* 2,2,6,6-tetramethyl-3,5-heptanedione (enol) adsorbed on amorphous Si3N4 with 4.3 NH2 and 4.3 NH per nm², coverage 0.43 per nm², reacted: 1 of its O on 1 Si, 1 of its C on 1 N, inserted into a surface bond, and in the surface 1 Si-N bond opened: ωB97M-V//r2SCAN+rVV10 (remark: not checked against measurements; one small patch, and a learned potential made the glass; the surface is metastable, as it has a lower form; other products may be lower) reactive adsorption energy relative to the gas-phase molecule (negative = exothermic) -1.17 eV
* HCl(ads) on bare monoclinic-phase ZrO2(001), coverage 0.93 per nm², reacted: split into Cl (on Zr) and H (on O), 1 Cl-H bond opened: ωB97M-V//r2SCAN+rVV10 (remark: not checked against measurements; the surface is metastable, as it has a lower form) reactive adsorption energy relative to the gas-phase molecule (negative = exothermic) -3.02 eV
* hexafluoroacetylacetone (enol) adsorbed on Si0.5Ge0.5(100)-(2×1), with one H on each dimer atom, coverage 0.82 per nm², reacted: C5H3O2F6 (with H from the surface, on Si): ωB97M-V//r2SCAN+rVV10 (remark: not checked against measurements; one random arrangement of the alloy; other products may be lower) reactive adsorption energy relative to the gas-phase molecule (negative = exothermic) -1.93 eV
* 1,3-dimethylimidazol-2-ylidene adsorbed on hydroxylated anatase TiO2(001), with 4.7 terminal OH per nm², coverage 0.78 per nm², reacted: C5H9N2 (with H from the surface, unbound): RPBE-D3//r2SCAN+rVV10 (remark: not checked against measurements; the real surface's reconstruction is left out; other products may be lower) reactive adsorption energy relative to the gas-phase molecule (negative = exothermic) -2.30 eV
* HfCl4 adsorbed on bare RuAl(110), coverage 1.00 per nm², reacted: split into HfCl3 (on Al and Ru) and Cl (on Al and Ru), 1 Hf-Cl bond opened: rev-vdW-DF2 (remark: the same calculation in r2SCAN+rVV10 missed its lab check; other products may be lower) reactive adsorption energy relative to the gas-phase molecule (negative = exothermic) -2.37 eV
* GeH4 on the bare rhodium (111) surface, coverage 1.01 per nm², reacted: split into GeH (on Rh) and 3 × H (on Rh), 3 Ge-H bonds opened: rev-vdW-DF2 (remark: the same calculation in r2SCAN+rVV10 missed its lab check) reactive adsorption energy relative to the gas-phase molecule (negative = exothermic) -3.63 eV
* atomic O adsorbed on 4H-SiC(000-1), with one H on each top C atom, coverage 1.02 per nm², reacted: OH (with H from the surface, on C): rev-vdW-DF2//r2SCAN+rVV10 (remark: not checked against measurements; other products may be lower) reactive adsorption energy relative to the gas-phase molecule (negative = exothermic) -4.21 eV
* hexafluorobutadiene adsorbed on bare cubic TaN(100), distorted, coverage 0.65 per nm², reacted: split into C4F2 (on N and Ta) and 4 × F (on Ta), 4 C-F bonds opened: rev-vdW-DF2 (remark: the same calculation in r2SCAN+rVV10 missed its lab check; the thin slab distorts; the surface is metastable, as it has a lower form; other products may be lower) reactive adsorption energy relative to the gas-phase molecule (negative = exothermic) -8.72 eV
* TiCl4 adsorbed on α-Al2O3(1-102) fluorinated to 8.2 terminal (μ1) F and 8.2 bridging F per nm², coverage 0.82 per nm², reacted: split into TiCl3 (on F) and Cl (on Al), 1 Ti-Cl bond opened: HSE06-D3//r2SCAN+rVV10 (remark: not checked against measurements; the surface is metastable, as it has a lower form; other products may be lower) reactive adsorption energy relative to the gas-phase molecule (negative = exothermic) -2.51 eV
* HCl adsorbed on fluorinated bixbyite In2O3(111), with 3.4 bridging F per nm², coverage 0.56 per nm², reacted: split into Cl (on In) and H (on O), 1 Cl-H bond opened: ωB97M-V//r2SCAN+rVV10 (remark: not checked against measurements; other products may be lower) reactive adsorption energy relative to the gas-phase molecule (negative = exothermic) -1.77 eV
* ZnEt2 adsorbed on Ge(100)-(2×1), with one OH and one H on each dimer, and every OH on the same side of the row, coverage 0.78 per nm², reacted: split into ZnC2H6O (with OH from the surface, on O) and C2H5 (on Ge), 1 Zn-C bond opened: r2SCAN+rVV10 (remark: not checked against measurements; other products may be lower) reactive adsorption energy relative to the gas-phase molecule (negative = exothermic) -1.57 eV
* CF3COOH adsorbed on hydroxylated m-HfO2(-111), 2.3 terminal + 2.3 bridging OH nm⁻², coverage 0.76 per nm², reacted: split into C2O2F3 (on Hf) and H (on O), 1 O-H bond opened: ωB97M-V//r2SCAN+rVV10 (remark: not checked against measurements; other products may be lower) reactive adsorption energy relative to the gas-phase molecule (negative = exothermic) -2.72 eV
* Si(nPr)Cl3 adsorbed on W(110), with half a layer of O in threefold hollows (2×1), coverage 0.88 per nm², reacted: split into SiC3H7Cl2 (on O) and Cl (on W), 1 Si-Cl bond opened: vdW-DF2 (remark: not checked against measurements; the product may have another structure in this method; other products may be lower) reactive adsorption energy relative to the gas-phase molecule (negative = exothermic) -1.30 eV
* MoO2Cl2 on a fluorinated bixbyite Y2O3(111) slab with 3.1 F in bridging sites per nm², coverage 0.52 per nm², reacted: split into MoO2Cl (on O and Y) and Cl (on Y), 1 Mo-Cl bond opened: r2SCAN+rVV10 (remark: not checked against measurements; other products may be lower) reactive adsorption energy relative to the gas-phase molecule (negative = exothermic) -2.94 eV
* Si(100)-(2×1) with one Cl on each dimer atom and adsorbed CF3COOH, coverage 0.85 per nm², reacted: 1 of its O on 1 Si, 1 of its C on 1 Si, inserted into a surface bond, and in the surface 1 Si-Si bond opened: r2SCAN+rVV10 (remark: not checked against measurements; other products may be lower) reactive adsorption energy relative to the gas-phase molecule (negative = exothermic) -0.46 eV
* HfF4/amorphous SiO2 adsorption system, dried surface with strained, exposed silicon and 1.4 free OH per nm², coverage 0.69 per nm², reacted: split into HfF2 (on O) and 2 × F (on Si), 2 Hf-F bonds opened: RPBE-D3//r2SCAN+rVV10 (remark: the same calculation in r2SCAN+rVV10 missed its lab check; one small patch, and a learned potential made the glass; the surface is metastable, as it has a lower form; other products may be lower) reactive adsorption energy relative to the gas-phase molecule (negative = exothermic) -3.95 eV